First-principles data

HISS + one-dimensional multiphonon theory with HSE06 coupling predicts that the V_O defect in HfZrO₄ [Pc] (O position, neighbour shell 2 Hf + 1 Zr averaging 2.11 Å, spin moment 0 μB at q = +2, 1 μB at q = +1) (remark: near or past the s-wave limit, so it only shows fast capture; such values missed their lab check badly, and real capture can be far faster) has a direct multiphonon capture cross-section at 300 K (electron capture at charge +2) of 4.2e-15 cm². r2SCAN predicts that one added water molecule (whole or as two hydroxyls) in amorphous In-Ga-Zn oxide (In:Ga:Zn = 3:1:2) (at a site beside a void where it rests at charge 0 as two hydroxyls, with O bonded to Zn at 1.90 Å, Zn at 1.96 Å, and O bonded to Zn at 1.93 Å, Zn at 2.04 Å, Zn at 2.13 Å) (remark: a learned potential made the glass; not checked against measurements, and a related check on crystals missed; one site in one model; includes a lasting rearrangement of the glass) has an energy as two hydroxyls less that as the whole molecule of -1.20 eV.